Simulation summary

[DFT-r2SCAN] NbMnSi (space group P-62m): heat of formation = -0.60 eV per atom
[DFT-r2SCAN] CsReF5 (space group C2/m, no. 12): heat of formation = -2.56 eV per atom
[DFT-PBE] Cs2LaInF6 (space group Fm-3m): heat of formation = -3.03 eV per atom
[DFT-r2SCAN] K2VBr2F4 (space group I4/mmm, no. 139): ρ_calc = 3.02 g cm⁻³, decomposition energy (negative if stable) = -14 meV/atom, E_coh = 4.05 eV per atom
[DFT-r2SCAN] shandite Rh3Sn2S2: heat of formation = -0.55 eV per atom
[r2SCAN+U+rVV10] lithium nickelate (space group P-1, no. 2): ρ_calc = 4.96 g cm⁻³, decomposition energy (negative if stable) = 19 meV/atom [lab value: LiNiO2 (R-3m): density = 4.8 g/cm³]
[r2SCAN+rVV10] Fr4TlBr5 (space group R-3m): ρ_calc = 5.32 g cm⁻³, decomposition energy (negative if stable) = 57 meV/atom
[DFT-r2SCAN] RuRh3ZnAl3 (space group R-3m, no. 166): V/N = 13.2 Å3/atom
[DFT-HSE06] RhSeCl (space group P63mc): computed smallest valence-to-conduction band separation at the same k-point = 2.57 eV
[DFT-r2SCAN] hexagonal gadolinium(III) oxide: ρ_calc = 8.48 g cm⁻³, decomposition energy (negative if stable) = 30 meV/atom, E_coh = 7.00 eV per atom [lab value: Gd2O3 (cubic bixbyite, Ia-3): density = 7.62 g/cm³]
[DFT-r2SCAN] K2AgZnF6 (space group P4/mmm, no. 123): V/N = 14.8 Å3/atom
[DFT-r2SCAN] ErNiAl4 (space group Cmcm): ρ_calc = 5.51 g cm⁻³, decomposition energy (negative if stable) = -1 meV/atom, Fermi-level density of states = 0.31 per eV per atom
[r2SCAN+U] Sr3MnTiO7 (space group I4mm): maximum magnetic moment on an individual atom = 2.57 Bohr magnetons, saturation magnetic polarisation Js = 0.00 T, ferromagnetic stabilization energy relative to the lowest competing magnetic order = -42 meV per magnetic atom
[r2SCAN+D4] N2S5O4Cl4 (space group C2): V/N = 21.0 Å3/atom
[r2SCAN+U] AgFeF3 (space group Cmmm, no. 65): heat of formation = -1.93 eV per atom
[r2SCAN+rVV10] Rb2Tl2In (space group P1): bulk modulus B = 18 GPa
[DFT-PBE] MgV2H7 (space group R-3m): computed band gap = 0.00 eV
[r2SCANh] LiCaP (space group P63/mmc, no. 194): heat of formation = -1.19 eV per atom
[r2SCANh] perovskite caesium calcium hydride (space group Pm-3m, no. 221): magnetic moment = 0.00 μB per atom
[r2SCAN+U] BeNi2F9 (space group P1): heat of formation = -2.03 eV per atom
[DFT-PBE] Tl2ZnI4 (space group P21, no. 4): computed band gap = 3.07 eV
[DFT-r2SCAN] Ca4Cd2AsP3 (space group Cm, no. 8): heat of formation = -1.10 eV per atom
[DFT-PBE] Tb3V2B10 (space group P6/mmm, no. 191) (remark: 4f moments left out): magnetic moment = 0.00 μB per atom
[DFT-PBEsol] Fe3VO6 (space group P-1, no. 2): ρ_calc = 5.32 g cm⁻³, Fermi-level density of states = 0.48 per eV per atom